DFT (PBE) predicts that CoPtCu2 (P2/m) (on the lattice of CoPtNi2) has a density of states within about 0.2 eV of the Fermi energy of 0.960 states/eV per atom, an average band velocity magnitude at E_F of 2.886 10⁵ m/s, a spin polarization near the Fermi level of -56.49 %, a maximum site-projected spin moment of 1.583 μ_B, an unscreened plasma energy averaged over polarisation directions of 5.614 eV and an orientation-averaged ρλ product of 8.077 10⁻¹⁶ Ω m². DFT (r2SCAN) predicts that δ-Ni₂Al₃ (+1.6% uniaxial strain along [0001]) has a density of states within about 0.2 eV of the Fermi energy of 0.246 states/eV per atom.